Computed values

bare GaAs(110), I atom (in H2ISi; bonded to Si) of reacted SiH2I2 (split into H2ISi (on As) and I (on Ga)), coverage 0.74 per nm² | r2SCAN+rVV10 (remark: other products may be lower) | length of the I–Si bond 2.49 Å | vertical distance above the highest heavy atom of the adsorbate-free surface 1.9 Å